When the double perovskite LiSr2ReO6(213) surface [I4/m, no. 87] is calculated with r2SCAN+rVV10, the γ_surf is 1.04 J m-2.

We ran r²SCAN on the Rb2HgSnSe4(110) surface [I-42m, no. 121] and found that its valence band maximum below the vacuum level is 3.63 eV.